Calculated properties

| compound | space group | system | theory | remark | mean electron effective mass [m_e] |
|---|---|---|---|---|---|
| BaLa2MgS5 | #140 | -1% uniaxial deformation along [110] | r2SCAN | - | 0.54 |
| BaPbSn2O6 | Amm2 | - | r2SCAN | - | 0.28 |
| octafluoronaphthalene (C10F8) | - | +1.6% uniaxial deformation along [010] | rVV10 | doubtful | 7.48 |
| NaMg2AlSeS3 | #8 | - | GLLB-SC | - | 0.31 |
| BaMg2P2O8 | #147 | -3% (0001) biaxial strain, out-of-plane dimension fixed | PBEsol | - | 0.51 |
| CaWSe4 | #88 | - | mBJ | - | 0.91 |
| Cs2NaRhF6 | #225 | - | MS2 | - | 1.88 |
| Ag2InF5 | Cmcm | -0.5% biaxial strain in the (010) plane | r2SCAN | - | 0.51 |
| C12H14N4O6Zn | #2 | - | LDA | - | 1.80 |
| Ca4Bi2O | #139 | strained +1.2% in shear between [001] and [100] | HLE16 | - | 0.30 |
| Ti2Si5C7 | #160 | - | GFN1-xTB (tight binding) | - | 1.19 |
| Al2Ga3N3As2 | #5 | +3% (001) biaxial strain, out-of-plane dimension fixed | r2SCAN | - | 0.12 |
| ordered Ga0.2Al0.8As0.4Sb0.6 | #119 | (001) biaxial strain, ε = -1.5% | r2SCAN+D4 | - | 0.20 |
| ordered Cd0.75Mg0.25S0.75Se0.25 | #38 | - | PBEsol | - | 0.13 |
| V2O5 | #55 | strained +3% in shear between [010] and [001] | PBEsol | doubtful: it relaxed to a cell whose proportions differ from the given one's by over 8% | 0.90 |
| Sc2Si4O11 | #2 | at p = 3 GPa | r2SCAN+rVV10 | - | 1.33 |
| LiNbRuSi | #216 | - | PBEsol | doubtful: the gap is so narrow that the bands may be inverted | 0.30 |
| CaMgPH | #166 | - | MS-B86bl | - | 0.49 |
| C3H5N9 | #2 | (001) biaxial strain, ε = -2% | rVV10 | - | 2.40 |
| C11H20N2O3 | #1 | at p = 4 GPa | rVV10 | - | 4.59 |
| NbSeSH | R3m | -1.5% uniaxial strain along [11-20] | TM | doubtful | 0.66 |
| GaBr2 | #8 | - | LDA | - | 0.75 |
| ordered CdHf0.5Zr0.5N2 | #10 | same cell size and shape as Mg2HfZrN4 | HISS+SOC | doubtful | 0.86 |
| Sr4Sb2Se | #139 | - | LDA | - | 0.10 |
| Sr4Bi2Se | #139 | - | TM | doubtful: the gap is so narrow that the bands may be inverted | 0.06 |
| cubic CaSiO3 perovskite | Pm-3m | -4.5% uniaxial strain along [001] | TASK | - | 0.66 |
| KAgHgS2 | #12 | - | LDA | - | 0.14 |
| C28H22O2S4 | #14 | - | LDA | - | 2.94 |
| C4H7I2NS2 | #9 | - | r2SCAN | doubtful | 8.89 |
| tetragonal CaTiO3 | - | -1.5% uniaxial deformation along [001] | HSE06 | doubtful | 0.75 |
| HfZrTiO6 | #156 | - | PBEsol | - | 1.71 |
| LiLa2O3H | Immm | +1.5% shear strain between [100] and [010] | PBEsol | - | 0.62 |